Computed values

Compound  Symmetry  System  Functional  Result
MoFe2B4  Immm  (100) in-plane biaxial strain of +1.5%  LDA  DOS near EF (about ±0.2 eV) 0.544 states/eV per atom; spin polarisation near the Fermi level -57.69 %; max. atomic spin moment ms 0.716 Bohr magnetons
Co3Ag  Imm2  shear strain of +1.5% between the [001] and [010] directions  PBEsol  DOS near EF (about ±0.2 eV) 0.891 states/eV per atom; spin polarisation near the Fermi level -63.16 %; max. atomic spin moment ms 1.694 Bohr magnetons; energy difference ΔE with respect to the unstrained lattice 0.290 meV per atom; τ 0.505 GPa